Calculated properties

DFT-PBE gives red copper oxide (Pn-3m) a unit-cell parameter a of 4.309 angstrom, a density of 5.942 g/cm3 and an average nearest-neighbor distance of 1.866 angstrom. Measurements on it find a = 4.26 Å (cubic) and a density of 6.1 g/cm³ (cuprite, specific gravity).